Simulation summary

* the aqueous cleavage of the Ta-O bond of TaO(OH)2-OTaO(OH)2 (a cluster model of Ta2O5) by acid hydrolysis with H3O⁺, 6 further explicit waters, etchant at 1 mol/L, hydrolysis: ωB97M-V/SMD//B3LYP-D4 (remark: this method missed its lab check; includes the metal's uptake of water; the metal may hold too few waters; forms with a further bridge, which can be much lower, were left out) free energy of the pre-reaction complex with respect to the isolated reactants at 25 °C -117.2 kJ mol⁻¹, transition-state Gibbs energy with respect to the separated reactants (Ta–O scission, 25 °C) -12.9 kJ mol⁻¹, Gibbs free energy of the product complex relative to the separated reactants at 25 °C -65.5 kJ mol⁻¹
* aqueous oxidation of the Si-B bond of SiH2(OH)-BH3⁻ (a cluster model of boron-doped silicon) by peracetic acid, concerted oxidation with 3 additional explicit waters, etchant concentration 1 mol L⁻¹: r2SCAN-D4/SMD//B3LYP-D4 (remark: this method missed its lab check; the change with temperature is unreliable) decadic logarithm of the Eyring–Polanyi rate per bond in s⁻¹ at 80 °C with etchant at 1 mol dm⁻³ 3.6
* isolated neutral B–Fe diatomic system, lowest state found, referenced to the free atoms: scalar-relativistic CCSD(T) (remark: not checked against measurements) interatomic potential energy U(r) at r = 1.4 Å -0.256 eV, interatomic potential energy U(r) at r = 1.5 Å -1.204 eV
* reaction Ti(N(CH3)2)2Cl2(g) + 1/2 [AlCl3]2(g) + 3/2 H2(g) → TiAl(s) + 2 CH3NCH2(g) + 5 HCl(g): ωB97M(2) with measured sublimation enthalpies and rev-vdW-DF2's formation energy of the solid (remark: the same calculation in ωB97M-V missed its lab check) ΔH_298K for the reaction 8.44 eV